DFT results

With r2SCAN, we obtain for ordered Hf0.8Ti0.2C in R-3m a ρ_calc of 11.33 g/cm³, an E_compound − E_competing phases of 29 meV/atom, an atomization energy per atom of 7.89 eV/atom and a total DOS at the Fermi energy of 0.12 per eV per atom.
With r2SCAN+rVV10, we obtain for S in P3221 a ρ_calc of 2.24 g/cm³, an E_compound − E_competing phases of 22 meV/atom and an atomization energy per atom of 3.05 eV/atom. Measurements on S (Fddd) find a density of 2 g/cm³ (293 K, crystalline) and a cohesive energy of 2.89 eV per atom (enthalpy of atomization).
Calculations on orthorhombic Ni3Ta with r2SCAN+rVV10 yield a ρ_calc of 12.48 g/cm³, an E_compound − E_competing phases of -70 meV/atom, an atomization energy per atom of 6.11 eV/atom and a total DOS at the Fermi energy of 0.59 per eV per atom.
Calculations on NbTe5 in Cmcm with optB86b-vdW yield a ρ_calc of 6.53 g/cm³, an E_compound − E_competing phases of 65 meV/atom and a total DOS at the Fermi energy of 0.53 per eV per atom.